Calculated properties

1. Pb₃S₂Te (P-3m1, #164), P3m1 order with 17% unlike pairs: DFT-PBEsol energy per atom referenced to the P-3m1-ordered phase with 33% unlike pairs 0.940 meV atom⁻¹